Simulation summary

With rev-vdW-DF2, we obtain for HgCdSe2 in P3m1 (at 2 GPa) a softest optical mode frequency at q = 0 (negative if unstable) of 18.66 cm⁻¹.